Task: estimate the DFT (PBEsol) result for CdLaZn4 in No. 123 (remark: without LO-TO splitting).
Answer: highest-frequency Γ mode without LO–TO splitting 153 cm⁻¹

Task: estimate the hybrid DFT (HSE06) result for BiAgBaSe3 in No. 11.
Answer: ΔH_f -0.99 eV/atom